{"compound": "α-CsCl", "space_group": "Pm-3m", "system": "(110) surface, 5.7 Å film", "method": "DFT-PBEsol", "mean nearest-neighbour (NN) spacing [Å]": 3.416, "vertical distance between the film's topmost and bottommost nuclei [Å]": 2.777, "minimum interatomic distance [Å]": 3.416}
{"compound": "CsCl-type CoGa (110) surface", "system": "10.2 Å thick film", "method": "DFT-PBE", "mean nearest-neighbour (NN) spacing [Å]": 2.465, "vertical distance between the film's topmost and bottommost nuclei [Å]": 8.562, "minimum interatomic distance [Å]": 2.416}
{"compound": "MoSiO4 (100) surface", "space_group": "Cmmm", "system": "6.3 Å thick film", "method": "DFT-PBEsol", "mean nearest-neighbour (NN) spacing [Å]": 1.819, "vertical distance between the film's topmost and bottommost nuclei [Å]": 5.971, "minimum interatomic distance [Å]": 1.660}
{"compound": "PtAu3 (010) surface", "space_group": "C2/m", "system": "8.5 Å thick film", "method": "DFT-PBEsol", "mean nearest-neighbour (NN) spacing [Å]": 2.754, "vertical distance between the film's topmost and bottommost nuclei [Å]": 7.048, "minimum interatomic distance [Å]": 2.665}
{"compound": "TiCoNiAl", "space_group": "P4mm", "system": "(110) surface, 6.2 Å film", "method": "DFT-PBEsol", "mean nearest-neighbour (NN) spacing [Å]": 2.425, "vertical distance between the film's topmost and bottommost nuclei [Å]": 4.310, "minimum interatomic distance [Å]": 2.336}
{"compound": "Ge2SiC (11-20) surface", "space_group": "P3m1", "system": "3.5 Å thick film", "method": "DFT-PBEsol", "mean nearest-neighbour (NN) spacing [Å]": 1.950, "vertical distance between the film's topmost and bottommost nuclei [Å]": 2.888, "minimum interatomic distance [Å]": 1.788}
{"compound": "HfTiO4", "space_group": "P-421m", "system": "(100) surface, 4.8 Å film", "method": "DFT-PBE", "mean nearest-neighbour (NN) spacing [Å]": 1.867, "vertical distance between the film's topmost and bottommost nuclei [Å]": 4.308, "minimum interatomic distance [Å]": 1.824}
{"compound": "orthorhombic LaScO3", "space_group": "Pnma", "system": "(001) surface, 11.4 Å film", "method": "DFT-PBE", "mean nearest-neighbour (NN) spacing [Å]": 2.137, "vertical distance between the film's topmost and bottommost nuclei [Å]": 10.23, "minimum interatomic distance [Å]": 1.985}
{"compound": "fct CoPt (110) surface", "system": "7.5 Å thick film", "method": "DFT-PBEsol", "mean nearest-neighbour (NN) spacing [Å]": 2.539, "vertical distance between the film's topmost and bottommost nuclei [Å]": 5.614, "minimum interatomic distance [Å]": 2.521}
{"compound": "Ni2CuAl", "space_group": "Pmm2", "system": "(110) surface, 8.3 Å film", "method": "DFT-PBEsol", "mean nearest-neighbour (NN) spacing [Å]": 2.432, "vertical distance between the film's topmost and bottommost nuclei [Å]": 6.638, "minimum interatomic distance [Å]": 2.389}
{"compound": "α-quartz GeO2", "space_group": "P3221", "system": "(0001) surface, 7.6 Å film", "method": "DFT-PBEsol", "mean nearest-neighbour (NN) spacing [Å]": 1.756, "vertical distance between the film's topmost and bottommost nuclei [Å]": 5.540, "minimum interatomic distance [Å]": 1.727}
{"compound": "Th2S3-type Ti2O3 (001) surface", "system": "8.2 Å thick film", "method": "DFT-PBE", "mean nearest-neighbour (NN) spacing [Å]": 1.953, "vertical distance between the film's topmost and bottommost nuclei [Å]": 7.366, "minimum interatomic distance [Å]": 1.847}